Simulation summary

manganese iridium silicide (MnIrSi) (No. 62), (100) face, terminated by Mn over Ir; DFT (r2SCAN); workfunction: 3.94 eV
HgCdSeS (No. 160), V_Se; hybrid DFT (HSE06) (remark: further charges may be stable); ε(+2/0) − E_v: 0.67 eV; E_c − ε(+2/0): 0.03 eV
barium titanium oxide (BaTi2O5) (No. 5), V_O^{0}, 4c position, (x, y, z) = (0.04, 0.02, 0.71), oxygen-rich environment; DFT (r2SCAN); ΔE_f without atomic relaxation: 6.06 eV
Mn3Sb4(N2H4)2(OH)2S8 (No. 2), (100) face, terminated by SbH2S over H; r2SCAN+rVV10; shift of the outer Sb atoms toward the vacuum, relative to the slab midplane: 0.03 Å; shift of the outer S atoms toward the vacuum, relative to the slab midplane: -0.05 Å
C-type Y2O3, O_i-Al_Y associate; PBE0; pairing energy (Al_Y^{+1} + O_i^{+1} ⇌ (Al_Y–O_i)^{+2}, positive means attraction): 1.20 eV; pairing energy (Al_Y^{0} + O_i^{0} ⇌ (Al_Y–O_i)^{0}, positive means attraction): 0.81 eV; pairing energy (Al_Y^{0} + O_i^{-2} ⇌ (Al_Y–O_i)^{-2}, positive means attraction): 0.19 eV
YPO4 (P21/c), (001) surface, ending in O over 2 O, from the bulk band edges; hybrid DFT (HSE06); ionization potential (IP): 9.06 eV
Bi14O16(SeO4)5 (No. 5), O_i; hybrid DFT (HSE06); ε(+1/0) − E_v: 1.03 eV; E_c − ε(+1/0): 2.83 eV; ε(0/−2) − E_v: 1.61 eV; E_c − ε(0/−2): 2.25 eV
zinc aluminum oxide (ZnAl10O16) (No. 160), Li_Zn; r2SCAN with HSE06 band edges (remark: further charges may be stable); unpaired electron number in the q = 0 state: 1; unpaired electron number in the q = -1 state: 0.00
Zr2Pd2GaBi (I-42d), (001) surface, ending in 2 Pd over Zr, from the bulk band edges; hybrid DFT (HSE06); electron affinity χ: 3.66 eV
ZnZrNb2O8 (P2), Li on Zn's site; r2SCAN with HSE06 band edges; ε(0/−1) − E_v: 0.94 eV; E_c − ε(0/−1): 3.91 eV
manganese iron silicide (Mn3Fe2Si3) (No. 193), (10-11) face, terminated by Mn over FeSi; DFT (r2SCAN); surface energy: 1.98 J/m²
SrFe3O(PO4)3 (No. 11); r2SCAN+U; shortest P–O bond length: 1.51 Å; shortest Fe–O bond length: 1.87 Å; shortest Sr–O bond length: 2.51 Å
gallium nitride (GaN), vacancy-mediated Ga self-diffusion, charge state -3; hybrid DFT (HSE06) (remark: not checked against measurements); hopping barrier ΔE_m for the shortest site-to-site jump (3.18 Å): 2.24 eV
HfAs2O7 (No. 14), N_O, 4e site (0.46, 0.07, 0.36); r2SCAN with HSE06 band edges (remark: further charges may be stable); PL band width W(300 K) for electron capture by the 0 state: 0.74 eV
cesium niobium bromide (Cs3Nb2Br9) (No. 194), (0001) face, terminated by Cs over 3 Br, from the bulk band edges; r2SCAN+rVV10; ionization potential (IP): 4.40 eV
copper mercury aluminum selenide (CuHg2AlSe4) (No. 82), V_Hg, 2c site at fractional coordinates (0, 0.5, 0.25), growth optimized for forming this defect; r2SCAN+rVV10 with HSE06 band edges; E_form (E_F at midgap): 0.99 eV